First-principles data

[HSE06] SrRuGa in P4/nmm, (101) surface, 3.8 Å film: density of states N(E) averaged over approximately EF ± 0.2 eV = 0.318 states/eV per atom
[PBEsol] Sr3Ga3Ge2TaO14 in P321, In substituting for Ge, 1 in 4: total spin moment per cell = 1 μB, largest single-site spin moment (m_max) = 0.282 μB
[vdW-DF-cx] BaSi (010) in Pnma, no. 62, 10.2 Å film: density of states N(E) averaged over approximately EF ± 0.2 eV = 0.878 states/eV per atom
[HSE06] Ge2Sb4SeTe7 in Pm, no. 6: calculated max. energy gap near EF = 0.231 eV, calculated energy gap between occupied and unoccupied states = 0.231 eV